Computed values

## HInO$_{2}$ (No. 31), (100) surface, 6.5 Å thin film
LDA results
surface energy: 1.36 J/m2

## Al$_{3}$As$_{2}$Sb (No. 44)
HSE06@PBE results
calculated smallest direct gap: 1.812 eV

## ordered GaTe$_{0.5}$Se$_{0.5}$ (No. 160), atomically thin sheet, thickness 1 layer
LDA results
remark: doubtful
ionization potential: 5.21 eV

## TiSiCSn (No. 156)
PBE results
formation energy: 0.65 eV/atom

## TiBa$_{2}$O$_{4}$ (No. 139), neutral vacancy on the Ba sublattice, 35-site supercell, all Δμ = 0 relative to the elemental phases
PET-OMat-S (machine-learned potential) results
formation energy: 7.21 eV

## In$_{6}$TeSe$_{2}$S$_{3}$ (No. 8)
LDA results
remark: doubtful: it includes the strain energy of another functional's geometry
energy of mixing from In2SeS and In2TeS in the R3m structure: -1.025 meV/atom

## Co2CdSi (P4/mmm), (110) surface, 5.9 Å film
PBE results
mean distance to the nearest neighbour: 2.430 Å
distance between the film's outermost nuclei: 4.392 Å
shortest distance between two atoms: 2.256 Å

## SnSi3O8 (C2), neutral Si interstitial, 24-atom cell
PBE0@PBE results
calculated widest gap near the Fermi level: 3.598 eV
calculated gap between filled and empty levels: 3.598 eV

## ilmenite-type NbLiO$_{3}$ (No. 148), (0001) surface, 4.7 Å thin film
PBEsol results
ionization potential: 6.65 eV

## CdSnGe2O7 (C2)
PBE results
lattice constant a: 6.980 Å
lattice constant b: 8.811 Å
lattice constant c: 4.922 Å
density: 5.486 g/cm³
mean distance to the nearest neighbour: 1.838 Å
β of the conventional cell: 102.4 °

## GaInS$_{3}$ (No. 8), (010) surface, 7.7 Å thin film
PBEsol results
ionization potential: 6.32 eV

## VPBr (No. 186)
PBE+D3(BJ) results
magnetic moment: 0.15 μB/atom

## NbMo (Cmmm), (010) surface, 9.2 Å film
PBE results
surface energy: 2.45 J/m2

## LiCl, thin (10-10)-oriented layer, roughly 14 Å in thickness, outermost Cl sites occupied by I
PBE results
ionization potential: 5.69 eV

## hexagonal GaTe
PBE+D3(BJ) results
lattice constant a: 4.073 Å
lattice constant c: 16.66 Å
density: 5.475 g/cm³
mean distance to the nearest neighbour: 2.563 Å
mean spacing of the layers: 8.332 Å
experimental value: a = 4.06, c = 16.96 Å (GaS type); GaTe (monoclinic, C2/m): density 5.44 g/cm³

## TaNb2Ru9 (P-3m1)
PBEsol results
lattice constant a: 5.446 Å
lattice constant c: 6.674 Å
density: 12.37 g/cm³
mean distance to the nearest neighbour: 2.722 Å
mean distance from Nb to its 12 nearest neighbours: 2.723 Å